Q: What does DFT (r2SCAN) give for AuGe4 in P3121?
A: The near-Fermi-level density of states (DOS, window half-width ≈ 0.4 eV) is 0.426 states/eV per atom.

Task: estimate the revTPSS result for NbSnPt2S8 in P2/m.
Answer: near-Fermi-level density of states (DOS, window half-width ≈ 0.4 eV) 0.211 states/eV per atom